Compound	Case	Method	Remark	Result
amorphous SiO2 with 4.1 OH per nm²	C atom (in a molecule with no bond to the surface; bonded to 3 H and N; one of 6 alike) of intact adsorbed ZrCp(NMe2)3, coverage 0.69 per nm²	HSE06 ΔSCF on r2SCAN+rVV10 geometries	its lab check passed, but had no case like this; one small patch, and a learned potential made the glass; the surface is metastable, as it has a lower form; at best metastable, as a reacted form is lower	binding energy E_b of the carbon 1s level with respect to the vacuum level of the surface without adsorbates (calibrated to one measured line) 291.34 eV
(2×2)-O_hcp/Ru(0001) at θ_O = 0.25	C atom (in C2H5Zn; bonded to 3 H and C) of the adsorbed product of the step ZnEt2 → ZnEt* + Et*, surface concentration Γ = 0.99 nm⁻²	RPBE ΔSCF on r2SCAN+rVV10 geometries	its lab check passed, but had no case like this; the product may have lower forms; the hole is probably overscreened in this small cell	C 1s core-electron binding energy (CEBE) from E_F on a scale anchored to one measured line 284.37 eV